YFeCo3B (P6/mmm): calculated and measured properties

Net moment: expt.: 0.717 μB (saturation moment per atom) | calculated: r²SCAN 0 μB/atom; PBE 0.751 μB/atom
Lattice constant c: expt.: 6.859 Å (CeCo4B type, 298 K) | calculated: PBE 6.784 Å; r²SCAN 6.777 Å
Lattice constant a: expt.: 5.066 Å (CeCo4B type, 298 K) | calculated: r²SCAN 5.039 Å; PBE 5.05 Å